Calculated properties

At the r2SCAN+rVV10 level, a two-dimensional (2D) nanosheet of CdInAlS4 (two layers, parallel, S over S) (remark: doubtful) shows an ionisation energy of 5.26 eV.
According to HSEsol, a two-dimensional (2D) nanosheet of In2S3 (two layers, parallel, S over S) has an ionisation energy of 7.50 eV.
At the LDA level, a two-dimensional (2D) nanosheet of WS2 (two layers, turned 180°, S over W) shows an ionisation energy of 5.19 eV.
At the HSE06 level, a two-dimensional (2D) nanosheet of PtSe2 (two layers, turned 180°, Se over Se) shows an ionisation energy of 5.85 eV.